DFT results

| Formula | Symmetry | Case | Functional | Result |
|---|---|---|---|---|
| intermetallic MgPbBi₂ | P4/mmm | (001) in-plane biaxial strain of +2.4%, no out-of-plane cell relaxation | DFT (LDA) | average DOS within approximately ±0.2 eV of the Fermi level 0.497 states/eV per atom; Fermi-surface average of vF 9.091 10⁵ m/s; average in-plane normal stress (+ tensile, − compressive) 2.194 GPa |
| Hf₃TiN₄ (hafnium titanium nitride) | Pm3̄m | (111)-plane biaxial strain: -1% | DFT-PBEsol | average DOS within approximately ±0.2 eV of the Fermi level 0.357 states/eV per atom; strain energy Es 3.423 meV/atom; average in-plane normal stress (+ tensile, − compressive) -5.060 GPa |
| Ta₃Mo₃N₄ (tantalum molybdenum nitride) | P4mm | - | LAK | average DOS within approximately ±0.2 eV of the Fermi level 0.277 states/eV per atom |
| rock-salt CTa | Fm3̄m | - | DFT-PBEsol | average DOS within approximately ±0.2 eV of the Fermi level 0.310 states/eV per atom; Fermi-surface average of vF 9.727 10⁵ m/s |
| HfTiNbN₃ (hafnium titanium niobium nitride) | P3m1 | - | optB88-vdW | average DOS within approximately ±0.2 eV of the Fermi level 0.410 states/eV per atom |
| As₄CZr₅ | R3̄m | external pressure of 6 GPa | DFT (LDA) | average DOS within approximately ±0.2 eV of the Fermi level 0.413 states/eV per atom |
| HfTaN2 | P-6m2 | +1.5% uniaxial strain along [0001], other dimensions held | DFT-PBE | average DOS within approximately ±0.2 eV of the Fermi level 0.309 states/eV per atom; Fermi-surface average of vF 4.968 10⁵ m/s; strain energy Es 4.312 meV/atom; stress along the uniaxial loading direction (positive for tension) 8.579 GPa |
| Hf₃NiSi₄ (hafnium nickel silicide) | Pm | (010)-plane biaxial strain: +0.75% | DFT-PBE | average DOS within approximately ±0.2 eV of the Fermi level 0.519 states/eV per atom |
| Ta3CN2 | R32 | - | DFT-r2SCAN | average DOS within approximately ±0.2 eV of the Fermi level 0.435 states/eV per atom |
| VMoSi₂ (vanadium molybdenum silicide) | Pmmm | - | DFT-PBE | average DOS within approximately ±0.2 eV of the Fermi level 0.720 states/eV per atom; Fermi-surface average of vF 4.860 10⁵ m/s; shear modulus (VRH average) 81.12 GPa; E_VRH 212.7 GPa; Poisson's ratio from the Hill-averaged bulk and shear moduli 0.311; speed of sound (longitudinal, polycrystalline) 6.942 km s⁻¹ |
| Hf₃Zr₂C₅ (hafnium zirconium carbide) | R3̄m | ε_[0001] = +2%, uniaxial | DFT-PBEsol | average DOS within approximately ±0.2 eV of the Fermi level 0.149 states/eV per atom; strain energy Es 6.221 meV/atom; stress along the uniaxial loading direction (positive for tension) 8.160 GPa |
| K₂IrMoO₆ (potassium iridium molybdenum oxide) | P4/mmm | - | DFT-PBE | average DOS within approximately ±0.2 eV of the Fermi level 0.399 states/eV per atom; spin polarisation in the vicinity of the Fermi level 9.24 %; shear modulus (VRH average) 99.12 GPa; E_VRH 249.5 GPa; elastic modulus C11 314.6 GPa; elastic modulus C12 127.5 GPa |